optPBE-vdW run on LaCuN (space group P4/nmm, No. 129) finished: mean atomic volume = 17.4 Å³ per atom
r2SCAN run on LaAgSeS (space group P3m1, No. 156) finished: E_form = -1.54 eV per atom
MS2 run on LaAuZn2Ge (space group I4mm, No. 107) (remark: doubtful: it includes the strain energy of another functional's geometry) finished: E_form = -0.61 eV per atom
HSE06 run on 8H-ZnS (space group P63mc), at 12 GPa finished: computed minimum direct band gap = 3.962 eV; vs experiment: ZnS (8H, P63mc) at ambient pressure: band gap 3.83 eV
HSE06 run on InGa3P2As2 (space group Amm2, No. 38) finished: lowest Γ-point phonon frequency excluding acoustic modes (imaginary reported as negative) = 60.95 cm⁻¹
r2SCAN run on Hf3MnO (space group Pm-3m, No. 221) finished: net magnetization = 0.55 μ_B/atom
r2SCAN run on NiAl4 (space group R-3m, No. 166), fixed AgAl4 cell finished: lowest Γ-point phonon frequency excluding acoustic modes (imaginary reported as negative) = 77.24 cm⁻¹
PBEsol run on Sc2BAlN4 (space group P3m1) finished: lowest Γ-point phonon frequency excluding acoustic modes (imaginary reported as negative) = -171.0 cm⁻¹, average high-frequency dielectric constant = 6.341, mean long-wavelength refractive index = 2.518, n_e − n_o = -0.160
PBEsol run on PdPtH6 (space group R-3, No. 148), +1.6% biaxial strain parallel to (10-10), zero out-of-plane strain (remark: without LO-TO splitting) finished: highest optical phonon frequency at Γ = 1997 cm⁻¹
PBEsol run on Sn7S5SeTe (space group R3m, No. 160) finished: mean atomic volume = 25.0 Å³ per atom
PET-OMAD-S+D3(BJ) (machine-learned potential) run on KScS2 (space group P-3m1) finished: elastic modulus C44 = 31.53 GPa, Hill-averaged Poisson ratio = 0.245, polycrystalline P-wave velocity = 5.939 km/s, polycrystalline transverse sound velocity = 3.453 km/s, θ_D from the mean sound velocity = 409.9 K
HSE06 run on Ga6AsP2Sb3 (space group C2/m, No. 12) finished: E_form = 0.00 eV per atom